{"formula": "Si52N56H16 model of Si-rich a-SiN:H with 13% hydrogen content", "case": "reaction Si-Si + NH3 → Si-NH2 + H-Si of one molecule with one Si-Si bond, at one 2.37 Å bond picked for a low product, with the attacked Si bonded to 3 N and 1 Si, and the leaving Si to 3 N and 1 Si at angles of 98°, 98° and 117° to the bond", "xc": "r2SCAN+rVV10", "remark": "this method missed its lab check on reaction energies; the glass is a bond-switching model", "G(products) − G(reactants) at 25 °C with each gas at 1 bar [eV]": -1.96, "G(products) − G(reactants) at 400 °C with each gas at 1 bar [eV]": -1.33, "G(products) − G(reactants) at 900 °C with each gas at 1 bar [eV]": -0.54}
{"formula": "glassy HfSiO4", "case": "reaction Hf-O + HBr → Hf-Br + H-O of one molecule with one Hf-O bond, at one 1.99 Å bond picked for a low transition state, with the attacked Hf bonded to 5 O, and the leaving O to 1 Si and 1 Hf at an angle of 109° to the bond", "xc": "r2SCAN+rVV10", "remark": "this method missed its lab check on reaction energies; a learned potential made the glass; other bonds change too; the search is unsure in glasses with a metal; the attacked bond doesn't fully break", "G(products) − G(reactants) at 25 °C with each gas at 1 bar [eV]": -0.21, "G(products) − G(reactants) at 400 °C with each gas at 1 bar [eV]": 0.37, "G(products) − G(reactants) at 900 °C with each gas at 1 bar [eV]": 1.12}
{"formula": "amorphous hydrogenated silicon carbide (a-SiC:H) containing 42 at.% hydrogen (Si40C44H60 model)", "case": "reaction Si-CH3 + CH3OH → Si-OCH3 + CH4 of one molecule with one Si-CH3 bond, at one 1.88 Å bond picked as typical, with the attacked Si bonded to 4 C, and the leaving C to 3 H and 1 Si at angles of 106°, 108° and 120° to the bond", "xc": "r2SCAN+rVV10", "remark": "this method missed its lab check on reaction energies; the glass is a bond-switching model", "ΔG_r (byproduct removed to the gas phase, T = 25 °C, p_i = 1 bar for every gas) [eV]": -1.23, "ΔG_r (byproduct removed to the gas phase, T = 400 °C, p_i = 1 bar for every gas) [eV]": -1.11, "ΔG_r (byproduct removed to the gas phase, T = 900 °C, p_i = 1 bar for every gas) [eV]": -0.94}
{"formula": "densified amorphous SiO2", "case": "reaction Si-O + NH3 → Si-NH2 + H-O of one molecule with one Si-O bond, at one 1.61 Å bond picked as typical, with the attacked Si bonded to 4 O, and the leaving O to 2 Si at an angle of 148° to the bond", "xc": "r2SCAN+rVV10", "remark": "this method missed its lab check on reaction energies; the glass is a bond-switching model; other bonds change too", "G(products) − G(reactants) at 25 °C with each gas at 1 bar [eV]": 1.91, "G(products) − G(reactants) at 400 °C with each gas at 1 bar [eV]": 2.55, "G(products) − G(reactants) at 900 °C with each gas at 1 bar [eV]": 3.35}